At the DFT-PBEsol level, the band of the O-H stretch of hydrogen-bonded OH bonded to Si (the lower in wavenumber of 2 such; 2 modes per cell) at the reacting site after the step Ge-O-H* + HfCl4 → Ge-O-HfCl3* + HCl (earlier: GeCl4 binds at O-H and loses Cl as HCl, then H2O replaces the grafted group's Cl with OH, releasing HCl (three times)) on alpha-cristobalite SiO$_{2}$ (101) surface carrying 4.9 × 10¹⁴ single silanols/cm² (cell covering 1.6 square nanometres) (remark: not checked against measurements; the product may have lower forms) shows an out-of-plane IR intensity per cell of 300 km/mol.